DFT results

HSE06 gives the vacancy–Al complex (V$_{Zn}$–Al$_{Zn}$) in zinc(II) oxide (charge +1, spin 1, about Cs symmetry, nucleus: Zn with 4 O at 1.94 to 2.00 Å, 2.0 Å from the atom with the most spin, mean of 2 alike, the lower in isotropic coupling's size of 2 such) (remark: the isotropic part lacks core polarization) a smallest-magnitude principal value of the ⁶⁷Zn hyperfine tensor of -8.08 MHz, an intermediate-magnitude principal value of the ⁶⁷Zn hyperfine tensor of -8.81 MHz and a ⁶⁷Zn A-tensor principal value (largest by magnitude) of -11.1 MHz.